Computed values

Formula & Space group & Case & Functional & Result \\
\hline
Nb4MnRu & Pmmn & - & AM05 & density of electronic states g(E) within roughly 0.4 eV on either side of the Fermi level 0.754 states/eV per atom \\
Ca3HfMoO7 & I4mm & - & DFT (PBEsol) & density of electronic states g(E) within roughly 0.4 eV on either side of the Fermi level 0.246 states/eV per atom \\
Hf3Sn2Se7Te3 & P3m1 & - & DFT-LDA & density of electronic states g(E) within roughly 0.4 eV on either side of the Fermi level 0.222 states/eV per atom \\
La4Sc4Ge4CN & Cmmm & +1.6% uniaxial strain along [100] & DFT (PBEsol) & density of electronic states g(E) within roughly 0.4 eV on either side of the Fermi level 0.501 states/eV per atom; strain energy E$_s$ 3.001 meV atom⁻¹; applied uniaxial stress (σ > 0 for tension) 2.846 GPa \\
tetragonal Al$_2$CoCuRu$_2$Ti$_2$ & P$\bar{4}$m2 & P$\bar{4}$m2 ordered phase, 100% dissimilar pairs & r2SCAN meta-GGA & density of electronic states g(E) within roughly 0.4 eV on either side of the Fermi level 0.512 states/eV per atom \\
monoclinic PtSe$_6$SnV & Cm & ferromagnetic configuration & DFT-LDA & density of electronic states g(E) within roughly 0.4 eV on either side of the Fermi level 0.560 states/eV per atom; spin polarization near the Fermi level 44.93 %; maximum atom-resolved spin moment 1.232 μ_B \\
Ba4Pd4Li3CuZn4 & R3m & - & BEEF-vdW & density of electronic states g(E) within roughly 0.4 eV on either side of the Fermi level 0.529 states/eV per atom \\
orthorhombic Ge$_2$HfPd$_4$Si$_2$Zr$_2$ & Immm & - & HSEsol & density of electronic states g(E) within roughly 0.4 eV on either side of the Fermi level 0.231 states/eV per atom \\